Within r²SCAN-D4/SMD//B3LYP-D4, the Ga(OH)₂(H₂O)-NH₂ + H₂O₂ reaction in water (Ga–N bond oxidation, cluster model of GaN) (3 further explicit waters, etchant at 1 mol/L, multistep oxidation) (remark: this method missed its lab check; includes the metal's uptake of water; the metal may hold too few waters) is found to have a ΔG(separated reactants → reactant complex) at 25 °C of 1.4 kJ mol⁻¹, a Gibbs activation energy ΔG‡ of TS1 measured from the separate reactants (2 H transfers with formation of the Ga-O bond, 25 °C) of 38.0 kJ mol⁻¹, a free energy at 25 °C of the intermediate with the bond unbroken and a new non-aqua ligand on the metal centre, relative to the isolated reactants of 7.9 kJ mol⁻¹, a ΔG‡ of TS2 measured from the separated reactants at 25 °C (N–O formation with Ga–N and O–O scission and H transfer) of 106.7 kJ mol⁻¹ and a ΔG of the product complex vs. separated reactants (25 °C) of -82.3 kJ mol⁻¹.
the hydrolysis of the Si–F bond in Si(SiH₃)₃–F (a cluster model of halogen-etched silicon) in aqueous solution (3 further explicit waters, in pure water, associative path) was studied in ωB97M-V/C-PCM//B3LYP-D4 (remark: this method missed its lab check), where its ΔG(separated reactants → reactant complex) at 25 °C equals 20.2 kJ mol⁻¹, its ΔG(INT) vs. separated reactants (adduct, 25 °C) equals 84.9 kJ mol⁻¹, its ΔG(TS2, Si–F cleavage + 2 H transfers) vs. separated reactants at 25 °C equals 89.4 kJ mol⁻¹ and its ΔG of the product complex vs. separated reactants (25 °C) equals 32.0 kJ mol⁻¹.